Calculated properties

RPBE//rev-vdW-DF2 gives the reaction Si3H8* → SiH3SiHSiH3* + H* on Si-terminated IrSi(011) (axes b < a < c) precovered with 5.1 F per nm² (1.57 nm² cell) (remark: any barrier to entering the layer is left out; the saddle is mainly another motion than the bond's breaking) a TS energy vs. gas-phase reactant of 0.42 eV.
rev-vdW-DF2 gives Al(CH3CH(CH2)CH3)(Me-amd) adsorbed on Al/Cu-terminated η2-CuAl(001) (axes b < c < a) (Me-amd: N,N'-dimethylacetamidinate) (remark: this method missed its lab check) a formation energy relative to Al(s), CH4(g), NH3(g) and H2(g) of 3.74 eV.
RPBE//r2SCAN+rVV10 predicts that the reaction In(CH3)2* → InCH3* + CH3* (decomposition of an adsorbed fragment; the group's CH3 moves to a surface Ge atom that is three or more bonds from its site, and its In atom bonds to a surface Ge atom that is two bonds from its site) at the two atoms of one dimer (Ge-In(CH3)2 and Ge-CH3) on Ge monolayer on Si(001)-(2×1), bare except at the reaction site (2.36 nm² cell) (remark: not checked against measurements) has a reaction energy to the product at the most stable site found of -1.01 eV.
r2SCAN+rVV10 on rev-vdW-DF2 geometries predicts that an ordered monolayer of the phosphonic acid C12H27O3P (R-PO(OH)2 → RPO3H* + H*, R = dodecyl, H* on a surface anion) on bare MgO(100) (remark: not checked against measurements; a small difference, which magnifies errors) has an energy change per molecule added on taking the packing density from 3.25 to 3.79 per nm² (negative if energy is released) of -4.1 eV.
DFT (LDA) gives polar orthorhombic (Pca21) ZrO2 with Sc on 3.12% of the cation sites and H on 1.56% of the anion sites (stress-free, one quasi-random Zr31ScO63H cell, uniform polarization reversal through the tetragonal structure) (remark: not checked against measurements) an activation barrier for ferroelectric switching of 37.4 meV per formula unit, a ΔE between final and initial polarization states, E_final − E_initial, with dopants kept on their original sites of 3.1 meV per formula unit and a switched charge density along c divided by two (P_s) of 55.0 μC/cm2.
r2SCAN+rVV10 predicts that TaF5/m-HfO2(-111) (clean surface) (coverage 0.76 per nm², intact) (remark: at best metastable, as a reacted form is lower in r2SCAN+rVV10) has a net atoms-in-molecules (Bader) charge on the adsorbate of -0.27 e and an adsorbate-induced shift of the vacuum level of 0.66 eV.
r2SCAN ΔSCF on r2SCAN+rVV10 geometries gives a C atom (bonded to 2 H and 2 C; C-C 1.52 to 1.53 Å) of intact adsorbed BuPO3H2 on a-Al2O3 (7.2 OH/nm²) (coverage 0.45 per nm²) (remark: its lab check passed, but had no case like this; one small patch, and a learned potential made the glass; the surface is metastable, as it has a lower form) a BE(C 1s) relative to E_vac of the surface prior to adsorption (single-line experimental calibration) of 290.03 eV.
r2SCAN with half a core hole predicts that an O atom (neighbours Zn at 1.89 Å (which has 3 O), Zn at 1.94 Å (3 O), Zn at 1.99 Å (4 O), In at 2.23 Å (6 O); 3.45 Å from the defect) at an O vacancy (charge +2; the missing O was bonded to 4 Zn; nearest metals Zn at 2.1 Å, Zn at 2.5 Å, Zn at 2.6 Å, Zn at 2.7 Å and Zn at 3.7 Å) in amorphous In-Zn mixed oxide with a molar In-to-Zn ratio of 1:5 (remark: such values missed their lab check; a learned potential made the glass; includes a lasting rearrangement of the glass) has a ΔE_onset (O K-edge XAS, relative to the same atom without the defect) of -0.27 eV and a defect-induced shift of the same atom's O K-edge absorption centroid of 0.17 eV.
optB88-vdW//rev-vdW-DF2 gives the reaction Hf(NH2)CpCl3* → HfCpCl3* + NH2* on Hf/N-terminated HfN(100) (remark: this method puts whole depositions too far uphill) an energy of reaction with all species adsorbed separately of 0.10 eV.
PBE0-D3(BJ)//ωB97X-D3(BJ) predicts that an intermediate of the gas-phase ligand exchange Cu(iPr-amd) + Al(N(CH3)2)3 → Cu(N(CH3)2) + Al(N(CH3)2)2(iPr-amd) (singlet, with both the old and the new bonds; iPr-amd: N,N'-diisopropylacetamidinate) (remark: not checked against measurements) has a relative enthalpy ΔH at 298 K (isolated reactants taken as zero) of -253.5 kJ/mol.
G0W0@ωB97X-D3(BJ)//ωB97X-D3(BJ) predicts that gaseous IrClBr2 (name: dibromochloroiridium) (remark: not checked against measurements) has an IE of occupied level 13, numbered from the top with degenerate levels merged of 12.4 eV, an IE of occupied level 14, numbered from the top with degenerate levels merged of 12.5 eV, an IE of occupied level 15, numbered from the top with degenerate levels merged of 12.5 eV, an IE of occupied level 16, numbered from the top with degenerate levels merged of 13.4 eV, an IE of occupied level 17, numbered from the top with degenerate levels merged of 13.4 eV and an IE of occupied level 18, numbered from the top with degenerate levels merged of 13.7 eV.
DFT-r2SCAN predicts that an O atom (bonded to 1 Ga and 3 Zn; 3.27 Å from the defect) at an O vacancy (charge 0; the missing O was bonded to 2 Ga and 1 Zn; nearest metals Ga at 1.4 Å, Zn at 1.8 Å, Ga at 2.0 Å, Zn at 3.1 Å and Zn at 3.2 Å) in amorphous Ga-Zn oxide (Ga:Zn = 1:1) (remark: such values missed their lab check; a learned potential made the glass) has a ¹⁷O quadrupolar coupling constant C_Q of -3.64 MHz and a η_Q of 0.42.
rev-vdW-DF2 predicts that the reaction of adsorbed MoBr2 with adsorbed H to form adsorbed MoBr and adsorbed HBr on the Si-terminated (110) facet of Mo5Si3 (remark: this method missed its lab check; no saddle, and the path may rise further; the top lies below the separated reactants or products) has an activation energy along the proposed path, from separately adsorbed reactants of 2.47 eV.
DFT-r2SCAN gives a Zn atom (bonded to 4 O; 2.46 Å from the defect) at interstitial H (charge +1; as a hydroxyl; nearest metals Ga at 2.4 Å, Zn at 2.5 Å, Ga at 2.5 Å, Ga at 2.6 Å and Zn at 3.3 Å) in amorphous Ga-Zn oxide (Ga:Zn = 2:1) (remark: not checked against measurements; a learned potential made the glass; without the cell's charged background, about 0.2 eV higher per unit of positive charge; with the core hole its sign may differ) a Zn 1s XPS binding energy shift (initial-state approximation) referenced to the mean of all Zn sites in the defect-free film of 0.32 eV and a ΔE_B(Zn 1s, initial state) with respect to the same site in the defect-free cell of 0.40 eV.
RPBE//rev-vdW-DF2 predicts that RhAl(110) (Al/Rh-terminated, 3.0 PF3 per nm² precoverage) with adsorbed AlH3(N(CH3)3) (1.01 nm² cell) (remark: the same calculation in rev-vdW-DF2 missed its lab check on clean surfaces; it may split as it lands) has an E_ads − E_ads(clean surface), positive if weaker of 0.51 eV.
r2SCAN+rVV10//rev-vdW-DF2 gives adsorbed Si3H8 reacting with adsorbed Br to give adsorbed SiH3SiH2SiH2 plus adsorbed HBr on the Si-terminated (10-12) surface of NbSi2 precovered with 6.5 Br per nm² (1.53 nm² cell) (remark: the same calculation in rev-vdW-DF2 missed its lab check on clean surfaces' barriers; the surface itself rearranges; the layer rearranges into a higher form than its reference, and a lower one may exist; only an estimate, as no saddle converged; it binds differently on the clean surface; the clean surface's value is doubtful) a transition-state destabilization relative to the clean surface, both energies referenced to the gas (positive = less stable) of 2.68 eV.
DFT-HSE06 gives a Hf atom (bonded to 6 O at 2.02 to 2.81 Å; 3.1 Å from the defect's centre; 1.1 Å into the monoclinic HfO2 from the interface) at an O vacancy (charge -2; 3.4 Å into the monoclinic HfO2 from the interface) in a stack of monoclinic HfO2(001) on amorphous SiO2 (remark: one small model of the interface) a Hf IAO charge (ground state) of 1.38 e.
r2SCAN with HSE06 band edges gives a Rh dopant on an Al site (RhAl) in rhombohedral LaAlO3 (R-3c) (in the growth that favours it most, with chemical potentials relative to the elements of -0.69 eV for Rh and -6.81 eV for Al) (remark: not checked against measurements) a defect formation energy ΔH_D,q (q = +2, E_F = E_V) of -2.37 eV, a defect formation energy ΔH_D,q (q = +1, E_F = E_V) of -1.24 eV, a defect formation energy ΔH_D,q (q = 0, E_F = E_V) of 0.46 eV, a defect formation energy ΔH_D,q (q = -1, E_F = E_V) of 5.09 eV, a defect formation energy ΔH_D,q (q = -2, E_F = E_V) of 10.76 eV and a formation energy with the Fermi level at midgap of 0.46 eV.
DFT-HSE06 gives a Hg dopant on a Ge site (HgGe) in tetragonal GeO2 (charge +1, spin 1/2, about D2h symmetry, nucleus: Hg with 6 O at 2.00 to 2.08 Å, part of the defect and with the most spin) (remark: the isotropic part lacks core polarization) a ¹⁹⁹Hg hyperfine tensor eigenvalue of smallest absolute value of -774 MHz, an intermediate-magnitude principal value of the ¹⁹⁹Hg hyperfine tensor of -1139 MHz and a principal ¹⁹⁹Hg hyperfine coupling largest in magnitude of -1249 MHz.
LAK on r2SCAN geometries predicts that an O atom (bonded to 3 In and 1 Zn; 3.29 Å from the defect) at an O vacancy holding two H (charge +2; as one H on metal and a hydroxyl; the missing O was bonded to 4 In; nearest metals In at 1.9 Å, In at 2.0 Å, In at 2.4 Å, In at 2.6 Å and In at 3.3 Å) in amorphous In-Zn mixed oxide with a molar In-to-Zn ratio of 2:1 (remark: such values missed their lab check; a learned potential made the glass; includes a lasting rearrangement of the glass) has a ¹⁷O quadrupolar coupling constant C_Q of 2.83 MHz.
PBEsol on rescaled r2SCAN geometries gives an extra Cl atom in amorphous Ti42C17N41 (mean over cells, most stable site half filled in equilibrium with ideal Cl2 gas) (remark: not checked against measurements; a site's energy may be too low, if the glass itself settled; a most stable site has a host atom moved to another place, and a lower one may have been missed; a learned potential made the glass) a common logarithm of the gas pressure p (bar) at 25 °C of -47.7, a common logarithm of the gas pressure p (bar) at 100 °C of -36.3 and a common logarithm of the gas pressure p (bar) at 400 °C of -16.3.
HSE06 on r2SCAN geometries predicts that an In atom (bonded to 6 O at 2.08 to 2.39 Å) in amorphous In-Ga mixed oxide with a molar In-to-Ga ratio of 1:1 (defect-free, quenched sample 8) (remark: such values missed their lab check, which had only other elements; a learned potential made the glass) has a ¹¹⁵In quadrupolar coupling constant C_Q of 272 MHz.
r2SCAN+rVV10 gives H/β-Si3N4(0001) (reconstructed, no other adsorbates, H coverage 4.0 nm⁻²) (1.50 nm² cell) (remark: from a provisional projection) an average Si-N back-bond ICOHP before surface modification (bonds that stay intact, surface Si that receives 1 added H) of -9.23 eV and an ICOHP_avg,after of retained Si–N back bonds for surface Si coordinated by 1 added H of -7.48 eV.
DFT-HSE06 predicts that the oxygen-vacancy–sulfur complex near the interface of a-Al2O3-capped β-Ga2O3(-201) (1.1 Å into the amorphous Al2O3 from interface 1) (remark: one site in one model; the passivant doesn't stay bonded at the defect) has a net spin magnetic moment in charge state +5 of 1 Bohr magnetons, a nearest-neighbour distance of the S atom (S–O), q = +5 of 1.489 angstrom, an IAO partial charge on S (charge state +5) of 1.32 e and a maximum on-site spin moment from Hirshfeld partitioning, on S, charge state +5 of 0.51 Bohr magnetons.